Crystal & Space group & System & Functional & Remark & Electron affinity χ [eV] & measured \\
\hline
monoclinic PbCuF4 (010) & #12 & slab thickness = 11.5 Å & HSE06 hybrid DFT & - & 5.5 & - \\
orthorhombic BaYAgSe3 (110) & #63 & slab thickness = 12.1 Å & HSE06 hybrid DFT & - & 2.8 & - \\
MgZn2S2Se & Imm2 & (100) surface, 3.9 Å film & BEEF-vdW & - & 3.6 & - \\
rhombohedral V3PO7 (11-20) & #160 & slab thickness = 12.0 Å & DFT (PBEsol) & - & 4.1 & - \\
In4AlP2Sb3 & Imm2 & (010) surface, 8.8 Å film & HISS+SOC & - & 3.8 & - \\
triclinic Ca3SiO4Br2 (110) & #2 & slab thickness = 8.8 Å & r²SCAN+rVV10 & - & 2.1 & - \\
rhombohedral Sn3S4Se2 & #146 & two-dimensional crystal, 2-layer-thick film & DFT-LDA & doubtful & 5.3 & - \\
KAuO2 & Cmcm & (100) surface, 4.3 Å film & r2SCAN meta-GGA & - & 1.7 & - \\
monoclinic SnGe3Se3Te (010) & #8 & slab thickness = 8.1 Å & DFT (PBEsol) & - & 4.1 & - \\
orthorhombic InAl2AsSb2 (010) & #44 & slab thickness = 12.9 Å & PBEsol+SOC & - & 4.2 & - \\
stishovite (silicon dioxide) & - & (110) surface, slab thickness = 8.9 Å & DFT-LDA & - & 4.3 & SiO2 (phase not stated): electron affinity = 0.9 eV \\
orthorhombic BaMgO2 (010) & #62 & slab thickness = 5.2 Å & DFT (PBEsol) & - & 1.8 & - \\
orthorhombic NaLiTe (010) & #62 & slab thickness = 6.8 Å & GAM & - & 2.8 & - \\
CdCoOS & - & slab cut parallel to the (100) plane, about 11 Å thick, orientation given in the ordered crystal's axes, with lead in place of the outermost cadmium & HSE06 hybrid DFT & doubtful & 3.9 & - \\
monoclinic KAg3Te2 (110) & #12 & slab thickness = 4.3 Å & r2SCAN meta-GGA & - & 2.4 & - \\
tetragonal RaSr2F6 (100) & #139 & slab thickness = 8.4 Å & r²SCAN+rVV10 & - & 0.7 & - \\